tetragonal TiNb4Sb4 (space group I4/m, #87) by DFT-LDA → formation energy -0.34 eV per atom
high-temperature LaBO3 by r2SCAN meta-GGA → formation energy -3.33 eV per atom